{"compound": "S₆SnTiZr", "space_group": "#146", "method": "LDA", "remark": "doubtful: the gap is so narrow that the bands may be inverted", "directionally averaged hole effective mass (harmonic mean) [m_0]": 0.745}
{"compound": "Al6BAs7", "space_group": "R3m", "system": "+2.25% biaxial strain in the (0001) plane", "method": "PBEsol", "remark": "doubtful: the gap is so narrow that the bands may be inverted", "directionally averaged hole effective mass (harmonic mean) [m_0]": 0.491}
{"compound": "Ba₂CaMoO₆", "space_group": "#12", "method": "EV93", "remark": "doubtful", "directionally averaged hole effective mass (harmonic mean) [m_0]": 4.536}
{"compound": "CH6BF4N3", "space_group": "R3m", "method": "PBEsol+D3(BJ)", "remark": "doubtful", "directionally averaged hole effective mass (harmonic mean) [m_0]": 3.951}
{"compound": "F₆GaH₆InN₂", "space_group": "#8", "method": "mBJ", "remark": "doubtful", "directionally averaged hole effective mass (harmonic mean) [m_0]": 5.789}
{"compound": "C₂H₆Hg", "space_group": "#14", "method": "vdW-DF2", "remark": "doubtful", "directionally averaged hole effective mass (harmonic mean) [m_0]": 2.300}
{"compound": "Cd2HgMgTe4", "space_group": "Cm", "method": "PBEsol", "directionally averaged hole effective mass (harmonic mean) [m_0]": 0.139}
{"compound": "C₃H₃BrN₂O₃", "space_group": "#11", "method": "HISS", "remark": "doubtful", "directionally averaged hole effective mass (harmonic mean) [m_0]": 2.642}
{"compound": "Br₂GeI", "space_group": "#12", "method": "rev-vdW-DF2", "remark": "doubtful", "directionally averaged hole effective mass (harmonic mean) [m_0]": 2.414}
{"compound": "NaC₉H₇O₇", "space_group": "#2", "system": "under uniaxial strain of -0.5% in the [001] direction", "method": "HSE06", "remark": "doubtful", "directionally averaged hole effective mass (harmonic mean) [m_0]": 2.360}
{"compound": "BaCdTiSe4", "space_group": "P21/m", "system": "on the lattice of BaSrTiSe4", "method": "r2SCAN", "remark": "doubtful: a control may not isolate what it is meant to, or may not be quite as described", "directionally averaged hole effective mass (harmonic mean) [m_0]": 0.978}
{"compound": "tetrafluorosilane (SiF₄)", "space_group": "#15", "method": "vdW-DF-C09", "remark": "doubtful", "directionally averaged hole effective mass (harmonic mean) [m_0]": 7.369}
{"compound": "Bi₃Li₄SbSr₄", "space_group": "#107", "system": "under uniaxial strain of -0.75% in the [100] direction", "method": "r2SCAN", "directionally averaged hole effective mass (harmonic mean) [m_0]": 0.237, "energy difference ΔE with respect to the unstrained lattice [meV atom⁻¹]": 0.316, "uniaxial stress σ (positive in tension) [GPa]": -0.470}
{"compound": "I₄KSb", "space_group": "#12", "method": "TASK", "directionally averaged hole effective mass (harmonic mean) [m_0]": 0.734}
{"compound": "C3H3IO2", "space_group": "Cmce", "system": "at 1 GPa", "method": "HSE06+D3(BJ)", "remark": "doubtful", "directionally averaged hole effective mass (harmonic mean) [m_0]": 3.353}
{"compound": "BiCsKMg₂Sb", "space_group": "#39", "method": "PBEsol", "directionally averaged hole effective mass (harmonic mean) [m_0]": 0.424}
{"compound": "Br₃Ca₂Cl₄Cs₄I", "space_group": "#38", "method": "r2SCAN", "remark": "doubtful", "directionally averaged hole effective mass (harmonic mean) [m_0]": 1.855}
{"compound": "ilmenite-type zinc metatitanate", "method": "mBJ", "directionally averaged hole effective mass (harmonic mean) [m_0]": 1.769}
{"compound": "CuGeP₃Si", "space_group": "#9", "method": "PBEsol", "remark": "doubtful: the gap is so narrow that the bands may be inverted", "directionally averaged hole effective mass (harmonic mean) [m_0]": 0.380}
{"compound": "Ac2HfN2S2", "space_group": "I4/mmm", "method": "r2SCAN+SOC", "directionally averaged hole effective mass (harmonic mean) [m_0]": 0.353}
{"compound": "Ba2Y2O5", "space_group": "P4/mmm", "method": "r2SCAN", "remark": "doubtful", "directionally averaged hole effective mass (harmonic mean) [m_0]": 1.306}
{"compound": "Ga5AlP4As2", "space_group": "Cm", "method": "LDA", "directionally averaged hole effective mass (harmonic mean) [m_0]": 0.202}
{"compound": "Al3VO7", "space_group": "R3m", "method": "r2SCAN", "directionally averaged hole effective mass (harmonic mean) [m_0]": 2.046}
{"compound": "Ag₂BeF₄", "space_group": "#121", "method": "optB88-vdW", "remark": "doubtful", "directionally averaged hole effective mass (harmonic mean) [m_0]": 2.297}
{"compound": "SrAg6F8", "space_group": "R-3", "method": "LDA", "remark": "doubtful", "directionally averaged hole effective mass (harmonic mean) [m_0]": 5.672}
{"compound": "HfSiO4", "space_group": "Cmmm", "system": "+2.4% biaxial strain in the (010) plane", "method": "r2SCAN", "directionally averaged hole effective mass (harmonic mean) [m_0]": 1.641, "average in-plane stress (σxx + σyy)/2 (tensile > 0) [GPa]": 17.42}
{"compound": "Li2MnCl4", "space_group": "I-42m", "method": "PBEsol", "remark": "doubtful", "directionally averaged hole effective mass (harmonic mean) [m_0]": 2.602}
{"compound": "Zn2AlBiO6", "space_group": "R3", "method": "r2SCAN", "remark": "doubtful", "directionally averaged hole effective mass (harmonic mean) [m_0]": 2.339}
{"compound": "Mg2Cd2ZnS5", "space_group": "Imm2", "method": "AK13", "directionally averaged hole effective mass (harmonic mean) [m_0]": 0.903, "median of the optical transition energies [eV]": 8.058}
{"compound": "As₄B₃Ga₃P₂", "space_group": "#156", "method": "r2SCAN", "directionally averaged hole effective mass (harmonic mean) [m_0]": 0.208}
{"compound": "GeSb4S7", "space_group": "P-3m1", "method": "GLLB-SC", "directionally averaged hole effective mass (harmonic mean) [m_0]": 0.587}
{"compound": "La₂STe₂", "space_group": "#166", "system": "(0001) in-plane biaxial strain of -3%", "method": "r2SCAN+D4", "directionally averaged hole effective mass (harmonic mean) [m_0]": 0.628, "energy difference ΔE with respect to the unstrained lattice [meV atom⁻¹]": 13.93, "average in-plane stress (σxx + σyy)/2 (tensile > 0) [GPa]": -2.110}